Task: estimate the r2SCAN+rVV10 result for initially bare Mo(100), after adsorbing 1.3 F per nm² (0.79 nm² cell) (remark: a rebuilt layer, which a real surface needn't reach; from a provisional projection; r2SCAN+rVV10's magnetism here may be an artefact).
Answer: back-bond strength as mean ICOHP before modification, Mo–Mo bonds that stay intact at surface Mo bonding to 1 added F -2.24 eV and average back-bond ICOHP to Mo after surface modification (unbroken bonds, surface Mo with 1 added F) -2.15 eV